DFT results

NH₃* → NH₂* + H* on Mo(110) precovered with 2.9 (CH₃)₃CN/nm², 1.75 nm² cell by optB88-vdW//rev-vdW-DF2 (remark: the same calculation in rev-vdW-DF2 missed its lab check on clean surfaces' barriers) => activation barrier relative to the adsorbed reactant 0.71 eV, activation energy of the reverse reaction from the separately adsorbed products 1.70 eV
F_O in amorphous In-Ga-Zn-O (In:Ga:Zn = 1:3:6), at an O site originally bonded to Ga at 1.87 Å, Ga at 1.95 Å, Zn at 1.99 Å, Zn at 2.33 Å, Fermi level at the conduction band minimum, against ½F2 and ½O2 by r²SCAN (remark: a learned potential made the glass; not checked against measurements; one site in one model) => energy of formation for charge state +1 -0.52 eV
gas-phase dissociation IrCp(CO)(PF3) → Ir(CO)(PF3) + Cp by B2GP-PLYP-D3(BJ)//ωB97X-D3(BJ) (remark: not checked against measurements) => BDE(0 K) 4.61 eV
CCCC adsorbed on Si-terminated CoSi2(111) by optB88-vdW//rev-vdW-DF2 (remark: the same calculation in rev-vdW-DF2 missed its lab check; the surface itself rearranges) => formation energy with CH₄(g) and H₂(g) as reference states 7.90 eV
bare alpha-Al₂O₃ (0001), surface Al atom (bonded to 3 O, and to C of the adsorbate; 0.2 Å above the adsorbate-free surface's top heavy atom) beside intact adsorbed GaEt3, coverage 0.73 per nm² by r2SCAN ΔSCF on r2SCAN+rVV10 geometries (remark: its lab check passed, but had no case like this; at best metastable, as a reacted form is lower) => ΔE_B(Al 2p3/2) relative to the substrate line 0.33 eV, initial-state contribution to the Al 2p3/2 core-level shift relative to the substrate peak 0.02 eV, Al 2p3/2 XPS shift due to final-state effects, measured from the substrate's own peak 0.31 eV
gas-phase ion-pair formation e⁻ + Sn(OMe) → Sn⁺ + OCH3⁻ + e⁻ by r2SCAN-D4//ωB97X-D3(BJ) (remark: not checked against measurements) => thermodynamic threshold energy at 0 K 8.91 eV
gaseous RhH(SiH3)Cl(CO) by ωB97X-D3(BJ) => net dipole moment 2.98 D
Pca2_1 Hf₀.₅Zr₀.₅O₂ (101) slab in vacuum (8 cation layers), polar axis c, Hf and Zr in alternate planes, with 4 H2O taken up on each face and 1 × (H⁺ taken off on the positive face and H⁺ added on the negative face) per 37 Å² cell by one-shot HSE06 on r2SCAN+rVV10 orbitals and geometries (remark: not checked against measurements; the lowest empty level may be a vacuum state; some molecules are loosely bound and turn easily; sensitive to the arrangement of H; the k-mesh can miss a band edge) => depth of the conduction band minimum below the vacuum level of the positive polar face 1.86 eV, E_ea (negatively polarised face) 0.52 eV, theoretical energy gap (counting any surface states) 4.94 eV
MoO(OH)Br₂(ads) → MoOBr₂(ads) + OH(ads) on hexagonal MoSi₂(101̄1) (Si termination) by rev-vdW-DF2 (remark: this method puts whole depositions too far uphill) => ΔE of reaction with adsorbates at infinite separation -0.91 eV
formation of the Zr(NH₂)₃⁺/Cl⁻ ion pair in electron collisions with free ZrCl(NH₂)₃ molecules by ωB97M-V//ωB97X-D3(BJ) (remark: not checked against measurements) => thermodynamic threshold energy at 0 K 7.39 eV
Ir(111) (clean surface), N atom (bonded to H and 2 C, and to Ir of the surface) of intact adsorbed HNMe2, coverage 0.98 per nm² by r2SCAN+rVV10 => N–H bond length 1.02 angstrom, N–C bond length 1.48 angstrom, nitrogen–iridium bond distance to the surface 2.18 angstrom, perpendicular height above the outermost heavy atom of the adsorbate-free substrate 2.3 angstrom
amorphous In-Ga-Zn-O (In:Ga:Zn = 1:3:2), In atom (bonded to 6 O; 2.74 Å from the defect) at interstitial H (charge +1; as a hydroxyl; nearest metals Zn at 2.5 Å, In at 2.5 Å, Ga at 2.5 Å, Zn at 2.6 Å and In at 2.7 Å) by r²SCAN (remark: such values missed their lab check, which had only other elements; a learned potential made the glass) => QCC C_Q for In-115 -199 MHz, electric field gradient asymmetry parameter 0.74